First-principles data

| formula | symmetry | system | method | remark | result |
|---|---|---|---|---|---|
| TiCo5 | Cmmm, No. 65 | - | r2SCAN+SOC | doubtful | density of states within about 0.2 eV of the Fermi level 0.665 states/eV per atom; largest spin moment on one atom 1.727 μB; largest orbital moment on one atom, in size 0.069 μB |
| CrCoTe2Br2 | P-1 | - | rVV10 | - | volume 25 Å³ per atom |
| IrCo4Ni2 | R3m, No. 160 | - | r2SCAN | - | formation energy 0.1 eV per atom |
| CaSb | P63/mmc, No. 194 | (10-10) surface, d_slab = 12.3 Å | r2SCAN | doubtful: the cells may differ in a second way, such as a distortion that only some of them made, so their differences needn't come from the stated change | surface energy 0.5 J/m² |
| Rh3Sn | P63/mmc, No. 194 | (10-10) surface, d_slab = 14.5 Å | OFR2 | doubtful | density of states within about 0.2 eV of the Fermi level 0.827 states/eV per atom |
| Ta2Te3 | - | neutral Ta vacancy (VTa) (11-fold site) in a sheet, supercell of 30 atoms | LDA | - | density of states within about 0.4 eV of the Fermi level 0.433 states/eV per atom |
| YZrCo2 | P4/mmm, No. 123 | - | PBEsol | - | volume 17 Å³ per atom |
| BaLaSi2 | Cmcm, No. 63 | (100) surface, d_slab = 6.8 Å | HSE06 | doubtful: it includes the strain energy of another functional's geometry | surface energy 1.0 J/m² |
| MgZnGa | P-6m2, No. 187 | - | r2SCAN+D3(BJ) | - | density of states within about 0.2 eV of the Fermi level 0.283 states/eV per atom; mean Fermi velocity 12.19 10⁵ m/s |
| SnGe11 | C222 | neutral Ge interstitial, 24-atom cell | r2SCAN | - | density of states within about 0.4 eV of the Fermi level 0.272 states/eV per atom |
| Cs4K4Te3Se | I4mm, No. 107 | - | r2SCAN | - | density 3.461 g/cm³; mean distance to the nearest neighbour 3.499 Å; lattice constant a 7.819 Å; lattice constant c 18.05 Å; mean distance from Se to its 9 nearest neighbours 3.702 Å; mean distance from Te to its 9 nearest neighbours 3.781 Å |
| La2AgSi3 | P-6m2, No. 187 | neutral La vacancy (VLa), vs. pure elements, 24 atoms/cell | PBEsol | - | formation energy 4.7 eV |
| MgY2F8 | C2/m, No. 12 | (001) surface, d_slab = 12.9 Å | HSE06 | - | ionization energy 9.4 eV |
| Ag2TeS2Se | Cmc21 | - | r2SCAN+D4 | - | calculated widest gap near the Fermi level 1.375 eV; calculated gap between filled and empty levels 1.375 eV |
| RuNi6Cu | P4/mmm, No. 123 | neutral Ru vacancy (VRu), supercell of 32 atoms | r2SCAN | - | density of states within about 0.4 eV of the Fermi level 1.013 states/eV per atom; spin polarisation near the Fermi level -43.96 %; net spin moment of the cell 20.42 μB; largest spin moment on one atom 1.684 μB |
| ZrW6B7 | C2/c, No. 15 | two solute atoms far from each other | HSE06 | doubtful: it includes the strain energy of another functional's geometry | interaction energy of the pair (negative for attraction) 0.013 eV |